Computed values

DFT-r2SCAN run on wolframite-type MgWO4 (P2/c) finished: wavenumber of the highest-lying longitudinal polar phonon = 924 cm^-1
r2SCAN and HSE06 run on NaO3 (Imm2) finished: wavenumber of the highest-lying longitudinal polar phonon = 1101 cm^-1
r2SCAN+U and HSE06 run on Co2SeO3F2 (Pnma) finished: wavenumber of the highest-lying longitudinal polar phonon = 816 cm^-1
r2SCAN+U and HSE06 run on CoMgF6 (P-31c) finished: wavenumber of the highest-lying longitudinal polar phonon = 716 cm^-1
DFT-r2SCAN run on YMo2SbO9 (C2/c) finished: wavenumber of the highest-lying longitudinal polar phonon = 996 cm^-1
r2SCAN+U and HSE06 run on Na2V(SO4)F3 (P-1) finished: wavenumber of the highest-lying longitudinal polar phonon = 1253 cm^-1
DFT-r2SCAN run on ZnDy2S4 (Pnma) finished: wavenumber of the highest-lying longitudinal polar phonon = 366 cm^-1
r2SCAN and r2SCAN+rVV10 run on CdSnAsP (I212121) finished: wavenumber of the highest-lying longitudinal polar phonon = 336 cm^-1
DFT-r2SCAN run on PdHo2BaO5 (P4/mbm) finished: wavenumber of the highest-lying longitudinal polar phonon = 713 cm^-1
r2SCAN and r2SCAN+rVV10 run on SnGaAgTe4 (I-4) finished: wavenumber of the highest-lying longitudinal polar phonon = 212 cm^-1
r2SCAN and r2SCAN+rVV10 run on KTbS2 (R-3m) finished: wavenumber of the highest-lying longitudinal polar phonon = 302 cm^-1
r2SCAN and r2SCAN+rVV10 run on AsS2 (P21) finished: wavenumber of the highest-lying longitudinal polar phonon = 493 cm^-1